MoCl4 + CH3CH2OH → Mo(CH3CH2O)Cl3 + HCl (gas-phase protonolysis) by PW6B95-D3(BJ)//ωB97X-D3(BJ) (remark: the same calculation in ωB97M-V missed its lab check on transition metals' reaction enthalpies) → reaction enthalpy ΔH_r (298 K) 10.5 kJ mol⁻¹
amorphous Ga2O3, O atom (bonded to 3 Ga; 3.74 Å from the defect) at an O vacancy (charge +2; the missing O was bonded to 4 Ga; nearest metals Ga at 2.1 Å, Ga at 2.1 Å, Ga at 2.3 Å, Ga at 2.4 Å and Ga at 3.1 Å) by HSE06 on r2SCAN geometries (remark: such values missed their lab check; a learned potential made the glass) → ¹⁷O NMR quadrupolar coupling parameter C_Q 6.22 MHz
ordered inverse spinel SnZn2O4 [P4_122], Zn-site Mo, on the 4a site with 6 O neighbours at a mean 2.13 Å by DFT-HSE06 → r_min(Mo–O), charge state q = +1 2.09 Å, Mo off-site displacement, q = +1 0.08 Å
wurtzite AlN [P63mc], Pt on Al's site, charge +2, spin 1/2, about Cs symmetry, nucleus: N with 3 Al at 1.94 to 1.95 Å and 1 Pt at 1.97 Å, 1.97 Å from the atom with the most spin by DD-PBE0 on HSE06 geometries → isotropic part of the nitrogen-14 hyperfine tensor 0.98 MHz, axial part b of the ¹⁴N hyperfine interaction (A∥ = a_iso + 2b) 4.44 MHz, ¹⁴N nuclear quadrupole coupling constant 5.69 MHz, integrated spin magnetization in the atom's Voronoi volume 0.075 electrons
clean rhodium (111) surface, ordered monolayer of the sulfonic acid C8H18O3S (R-SO3H → RSO3* + ½ H2, R = octyl) by optB88-vdW on rev-vdW-DF2 geometries (remark: not checked against measurements; a small difference, which magnifies errors) → reaction energy per additional molecule as coverage goes from 3.22 to 4.02 nm⁻² (negative if favourable) -2.5 eV, reaction energy per additional molecule as coverage goes from 4.02 to 4.60 nm⁻² (negative if favourable) -2.6 eV
titanium-doped tetragonal-phase Hf0.5Zr0.5O2 (P42/nmc), doping level 12.5% of cation sites, clamped to the polar phase's (111) plane at +2% biaxial strain, in its own lowest orientation, one quasi-random Hf14Zr14Ti4O64 cell by DFT-r2SCAN (remark: the same calculation in r2SCAN+rVV10 missed its lab check; the tetragonal cell is distorted, and is tetragonal only on average; linear only in small fields) → mean static dielectric constant at fixed strain 35.0, zero-frequency out-of-plane permittivity, strain-clamped, with the fourfold axis roughly 55° from the film normal 33.4, lowest eigenvalue of the clamped static dielectric tensor 18.5, middle eigenvalue of the static dielectric tensor at fixed strain 38.4, highest principal static k value at fixed strain 48.2
H/Ge(111) at a coverage of one H on every top-layer Ge atom, etch step (*Ge)GeH2Cl + H2O(g) → *GeH + GeH2Cl(OH)(g) (H2O breaking the last Ge-Ge back bond), 1.25 nm² cell by rev-vdW-DF2//r2SCAN+rVV10 (remark: r2SCAN+rVV10 missed its lab check on barriers) → intrinsic activation barrier (referenced to the adsorbed reactants) 1.51 eV, E(TS) − E(separated reactants) 1.29 eV, E_a,rev (from adsorbed products) 1.02 eV
gas-phase formation of TiH2F2 and AlH2F from TiHF3 and AlH3 via ligand exchange by PBE0-D3(BJ) on a saddle from the learned potential OrbMol-v2 (remark: not checked against measurements; DFT didn't confirm this saddle) → E_el(TS) − E_el(separated reactants) for singlet step 2 of 2 -100.1 kJ mol⁻¹
rock-salt MgO, Mg-site Au, charge +2, spin 1/2, about D4h symmetry, nucleus: Mg with 6 O at 2.04 to 2.11 Å, 4.29 Å from the atom with the most spin, mean of 2 alike by DFT-HSE06 (remark: the isotropic part lacks core polarization) → smallest-magnitude principal value of the ²⁵Mg hyperfine tensor -1.99 MHz, principal value of A(²⁵Mg) with the second-largest magnitude -1.99 MHz, ²⁵Mg principal hyperfine coupling constant of largest magnitude -4.04 MHz
zinc-blende Si0.5Ge0.5 [F-43m], defect pair of Si-site P and a Si vacancy defect, an ordered alloy, net spin 0 μB at charge +1 and 1 μB at charge 0 by HSE06 + one-dimensional multiphonon theory (remark: the same atoms are lower as another defect; the spin is unsure; from an extrapolated curve; such values missed their lab check badly, and real capture can be far faster) → σ_p(T = 300 K) for direct multiphonon capture of a hole at a defect of charge 0 3.7e-14 cm², σ_p(T = 150 K) for direct multiphonon capture of a hole at a defect of charge 0 4.7e-14 cm², σ_p(T = 450 K) for direct multiphonon capture of a hole at a defect of charge 0 2.9e-14 cm², nonradiative hole capture coefficient at 300 K, direct multiphonon emission, for a centre initially in charge state 0 6.3e-07 cm³/s, E_a(σ_p) near 300 K, q = 0 before capture -0.01 eV
β-Si3N4(0001) with 6.0 OH and 6.0 NH per nm², gain peak (mostly the N-H stretch of hydrogen-bonded NH bonded to two Si) in the infrared difference spectrum (after less before, reacting groups only, field normal to the surface, 20 cm-1 line width) of the step O-H* + Hf(NMe2)4 → O-Hf(NMe2)3* + HNMe2, 1.5 nm² cell by r2SCAN+rVV10 (remark: not checked against measurements; the product may have lower forms) → gain in integrated IR intensity per cell, taken as that of one line of matching height 53 km/mol
amorphous HfO2 on amorphous SiO2, O vacancy with added H (charge +1; 1.2 Å into the amorphous HfO2 from the interface; nearest its centre are H at 0.0 Å, Hf at 2.0 Å and Hf at 2.2 Å) in a stack by PBEsol on HSE06 geometries (remark: atoms' shifts narrowly missed their lab check; one small model of the interface) → defect-induced O 1s XPS binding energy shift in the initial-state approximation for the one atom of the higher-valued of 2 types located 2.6 Å from the center of the defect 0.39 eV, initial-state O 1s XPS shift produced by the defect at a single atomic site 2.8 Å from its center 0.22 eV, defect-induced ΔE_B(O 1s) (initial state, one atom 3.1 Å from the defect center, 3rd highest of 3 distinct values there) 0.19 eV, initial-state O 1s core-level shift (CLS) in binding energy due to the defect for a single atom at 3.1 Å from its centre (2nd highest in value of 3 inequivalent sites there) 0.27 eV, defect-induced ΔE_B(O 1s) (initial state, one atom 3.1 Å from the defect center, highest of 3 distinct values there) 0.35 eV, initial-state O 1s XPS shift produced by the defect at a single atomic site 3.2 Å from its center 0.14 eV